DFT results

[DFT-r2SCAN] Rh5In6 (Immm): PDOS(E_F) of rhodium 4d orbitals per eV per atom of Rh = 0.52, PDOS(E_F) of indium 5s orbitals per eV per atom of In = 0.025, PDOS(E_F) of indium 5p orbitals per eV per atom of In = 0.22
[DFT-HSE06] Bi2Mn3Ba2O2 (I4/mmm, tetragonal): calculated direct gap E_g^dir = 0.91 eV
[DFT-r2SCAN] ZnRh2Ti2 (Immm, orthorhombic): shortest Ti–Rh distance = 2.50 Å, shortest Rh–Zn distance = 2.54 Å
[DFT-r2SCAN] CuPdSr (P-6m2, hexagonal): resistivity–mean free path product along the worst axis = 34.2 ×10⁻¹⁶ Ω m²
[DFT-r2SCAN] Ga3Mg3Sc2 (Pm, monoclinic): R at λ = 450 nm = 58 %, R at λ = 550 nm = 57 %, R at λ = 633 nm = 58 %, R at λ = 650 nm = 58 %
[r2SCAN+rVV10] RbYMnTe3 (Cmcm): absolute local spin moment on Mn including SOC = 4.25 Bohr magnetons
[DFT-r2SCAN] Rh2Sr2P (C2/c, monoclinic): imaginary dielectric function ε_2 (interband only) at 3 eV = 9.7, imaginary dielectric function ε_2 (interband only) at 5 eV = 4.6
[DFT-r2SCAN] GaZnLa4O (Cmcm, orthorhombic): electric field gradient V_zz at Zn = 7.84 ×10²¹ V/m², quadrupole asymmetry parameter for zinc = 0.00, absolute value of the nuclear quadrupole coupling constant of zinc = 23.1 MHz, max. NQR freq. (Zn) = 6.94 MHz, electric field gradient V_zz at Ga = 3.43 ×10²¹ V/m², quadrupole asymmetry parameter for gallium = 0.01
[DFT-r2SCAN] GaIn2Sc3 (P4/mmm, tetragonal): E_form = -0.58 eV per atom
[r2SCAN+rVV10] BiLaCaTe (R3m, rhombohedral): n-type DOS effective mass = 0.86 mₑ, effective conduction band density of states (300 K) = 2e+19 cm^-3, energy separation to the next conduction band = 1.49 eV, effective mass of holes = 0.56 mₑ, valence-band density-of-states effective mass = 0.82 mₑ, effective valence band density of states (300 K) = 1.9e+19 cm^-3
[DFT-r2SCAN] AlRh6V (P4/mmm, tetragonal) (remark: metallic, and in good metals electrons carry most of the heat): K/G = 1.93, longitudinal elastic wave velocity (v_l) = 6.42 km/s, shear-wave speed c_s = 3.55 km/s, Debye-averaged speed of sound = 3.96 km/s, Debye temperature (Θ_D) = 495 K, κ_min = 1.3 W/m·K
[DFT-r2SCAN] Ca2MgPt2Sn3 (Cm) (remark: metallic, and in good metals electrons carry most of the heat): K/G = 1.96, longitudinal elastic wave velocity (v_l) = 3.97 km/s, shear-wave speed c_s = 2.19 km/s, Debye-averaged speed of sound = 2.44 km/s, Debye temperature (Θ_D) = 257 K, κ_min = 0.58 W/m·K
[r2SCAN+rVV10] C14H10S5 (P-1, triclinic): energy above the convex hull = 188 meV per atom, cohesive energy = 4.98 eV per atom, crystal density = 1.66 g cm⁻³
[GW (G₀W₀@HSE06)] Ga2Ru (Fddd, orthorhombic): calculated direct gap E_g^dir = 1.42 eV, Z_VBM = 0.81, quasiparticle residue at the bottom of the conduction band = 0.75, calculated smallest direct gap including spin–orbit coupling (SOC) = 1.43 eV
[r2SCAN+U] V2TiCrO6 (R3, rhombohedral): CBM effective mass = 21.00 mₑ
[DFT-r2SCAN] La8Ge5As (I-4): elastic stiffness constant C16 = -0.7 GPa
[r2SCAN+U] Co2O3F (Cmce): cobalt 3d occupation number per atom = 6.8, centre of gravity of the occupied Co 3d states with respect to the top of the valence band = -5.01 eV, oxygen 2p occupation number per atom = 4.9, centre of gravity of the occupied O 2p states with respect to the top of the valence band = -3.49 eV, fluorine 2p occupation number per atom = 5.7, centre of gravity of the occupied F 2p states with respect to the top of the valence band = -4.41 eV
[r2SCAN+rVV10] TiSeS (P21/m, monoclinic): g(E_F) = 0.080 per eV per atom
[DFT-r2SCAN] WMg2CuO6 (P21/c, monoclinic): absolute local spin moment on Cu including SOC = 0.63 Bohr magnetons
[DFT-r2SCAN] CdAg3Na3Cl8 (R-3m, rhombohedral): Bader volume averaged over Na sites = 9.2 Å3, Bader volume averaged over Ag sites = 19.8 Å3, Bader volume averaged over Cd sites = 15.7 Å3, Bader volume averaged over Cl sites = 30.0 Å3
[DFT-r2SCAN] Au2MgCa2 (C2/m, monoclinic): DOS at the Fermi level (SOC included) = 0.47 per eV per atom
[DFT-r2SCAN] Sc4Au3AcO12 (Im-3, cubic): quadrupole asymmetry parameter for oxygen = 0.18, absolute value of the nuclear quadrupole coupling constant of oxygen = 7.34 MHz, max. NQR freq. (O) = 2.19 MHz
[DFT-HSE06] Np2PuScP4 (P2/m): calculated band-gap energy = 0.00 eV
[r2SCAN+rVV10] KBaScCl6 (P-31c): m* of holes parallel to the (001) plane = 6.1 mₑ, c-axis hole effective mass = 1.4 mₑ
[r2SCAN+rVV10] C8H12CdN6O4S2 (P21/c): electron effective mass along [100] = 2.2 mₑ, electron effective mass perpendicular to the ab plane = 5.8 mₑ, effective electron mass in the b direction = 6.4 mₑ
[r2SCAN+rVV10] Y3Ca2Se6 (C2/m, monoclinic): E_form = -2.23 eV per atom
[r2SCAN+rVV10] TiPtS4 (P2/m, monoclinic): Bader volume averaged over Pt sites = 15.5 Å3, Bader volume averaged over Ti sites = 8.7 Å3, Bader volume averaged over S sites = 22.9 Å3
[r2SCAN+U+rVV10] ScCoCsCl6 (C2, monoclinic): Bader volume averaged over Cs sites = 38.6 Å3, Bader volume averaged over Co sites = 10.6 Å3, Bader volume averaged over Sc sites = 9.6 Å3, Bader volume averaged over Cl sites = 31.3 Å3
[r2SCAN+rVV10] GaCs3Te3 (C2/m, monoclinic): electric field gradient V_zz at Ga = 4.84 ×10²¹ V/m², quadrupole asymmetry parameter for gallium = 0.66, absolute value of the nuclear quadrupole coupling constant of gallium = 20.0 MHz, max. NQR freq. (Ga) = 10.7 MHz
[DFT-r2SCAN] InCu5La12 (Immm, orthorhombic): volume = 30.0 Å³/atom
[DFT-r2SCAN] PdMg2Li3O6 (C2/m, monoclinic): palladium 4d occupation number per atom = 7.7, normalized first moment of the occupied Pd 4d projected density of states about E_F = -4.11 eV, oxygen 2p occupation number per atom = 5.2, normalized first moment of the occupied O 2p projected density of states about E_F = -2.12 eV
[DFT-r2SCAN] AuTeO4 (P21/c): oxygen 2p occupation number per atom = 4.9, normalized first moment of the occupied O 2p projected density of states about E_F = -4.40 eV